First-principles data

Calculations on AlLaPd (Pnma) (lattice parameters set to GdPdAl values) with v2-sregTM yield a density of states within about 0.4 eV of the Fermi level of 0.476 states/eV per atom.

With GGA-PBEsol, we obtain for C6Ge3Si5 (R3m) a density of states within about 0.4 eV of the Fermi level of 0.239 states/eV per atom.

Calculations on Nb3MoAl4 (Fmm2) with DFT-LDA yield a density of states within about 0.4 eV of the Fermi level of 0.697 states/eV per atom.

Calculations on CV3 (Pnma) with AM05 yield a density of states within about 0.4 eV of the Fermi level of 0.813 states/eV per atom.

Calculations on W5MoN6 (P3m1) (+2% biaxial strain in the (0001) plane, other dimensions held) with WC yield a density of states within about 0.4 eV of the Fermi level of 0.711 states/eV per atom.

Calculations on GeNi9Sb2 (P4/mmm) (-3% strain along the [001] axis, no transverse cell relaxation) with GGA-PBEsol yield a density of states within about 0.4 eV of the Fermi level of 0.659 states/eV per atom, an energy relative to the unstrained cell of 10.17 meV/atom and a uniaxial stress, positive in tension of -9.378 GPa.

Calculations on Ba2GeMg6Si2 (Imm2) with GGA-PBEsol yield a density of states within about 0.4 eV of the Fermi level of 0.401 states/eV per atom and an energy relative to the Amm2 order of 0.058 meV/atom.

With r2SCAN meta-GGA, we obtain for Al2GaLa2Sn (P-6m2) (P-6m2-ordered, unlike-pair fraction 62%) a density of states within about 0.4 eV of the Fermi level of 0.400 states/eV per atom and an energy relative to the P-6m2 order with 25% unlike pairs of -19.65 meV/atom.

Calculations on NbO4W (I4_1md) with AM05+U yield a density of states within about 0.4 eV of the Fermi level of 0.336 states/eV per atom.

Calculations on Ga2MgRh4Zn (I-4m2) with GGA-PBEsol yield a density of states within about 0.4 eV of the Fermi level of 0.317 states/eV per atom and an energy relative to the P4/mmm order with 100% unlike pairs of 7.095 meV/atom.

Calculations on Co3NiSi4Zr4 (Pm) (shear strain of +1.5% between the [010] and [001] directions) with vdW-DF-cx yield a density of states within about 0.4 eV of the Fermi level of 0.698 states/eV per atom.

With v2-sregTM, we obtain for CGe3Pb8 (P3m1) a density of states within about 0.4 eV of the Fermi level of 0.312 states/eV per atom.

Calculations on CoV11 (Immm) with HSE06 hybrid DFT yield a density of states within about 0.4 eV of the Fermi level of 0.863 states/eV per atom.

Calculations on Al6AsGa2N4Sb3 (Cm) (+4.5% strain along the [010] axis, no transverse cell relaxation) with r2SCAN meta-GGA yield a density of states within about 0.4 eV of the Fermi level of 0.152 states/eV per atom and a uniaxial stress, positive in tension of 4.536 GPa.

Calculations on NbS2Se6W3 (P-6m2) with r2SCAN+D3(BJ) yield a density of states within about 0.4 eV of the Fermi level of 0.191 states/eV per atom.

With GGA-PBEsol, we obtain for Au2CaIn8Sr (Pmm2) a density of states within about 0.4 eV of the Fermi level of 0.426 states/eV per atom.

Calculations on RhTi4Zn (P4/nmm) with DFT-LDA yield a density of states within about 0.4 eV of the Fermi level of 0.769 states/eV per atom.

Calculations on chromium titanium aluminum carbide (TiCr2AlC2) (P6_3/mmc) (at 20 GPa) with r2SCAN meta-GGA yield a density of states within about 0.4 eV of the Fermi level of 0.488 states/eV per atom, a spin polarisation near the Fermi level of 34.71 % and a largest spin moment on one atom of 1.312 μB.

Calculations on Mo3NbSe6Te2 (P3m1) with vdW-DF-cx yield a density of states within about 0.4 eV of the Fermi level of 0.279 states/eV per atom.

Calculations on W2MoCo2Ni7 (C2/m) (-3% biaxial strain in the (010) plane) with GGA-PBEsol yield a density of states within about 0.4 eV of the Fermi level of 1.014 states/eV per atom, an energy relative to the unstrained cell of 27.13 meV/atom and a mean in-plane stress, positive in tension of -11.22 GPa.

With BEEF-vdW, we obtain for Hf3ZrRu4 (Pmmm) a density of states within about 0.4 eV of the Fermi level of 0.313 states/eV per atom.

With GAM, we obtain for CoSiTa (Pnma) a density of states within about 0.4 eV of the Fermi level of 0.480 states/eV per atom.

With TASK, we obtain for Al3As4In (Cmmm) a density of states within about 0.4 eV of the Fermi level of 0.321 states/eV per atom.

Calculations on Co3CuS4Se4 (C2/m) (shear strain of +4.5% between the [010] and [100] directions) with HSE06 hybrid DFT yield a density of states within about 0.4 eV of the Fermi level of 0.226 states/eV per atom, an energy relative to the unstrained cell of 3.420 meV/atom and a shear stress of 1.435 GPa.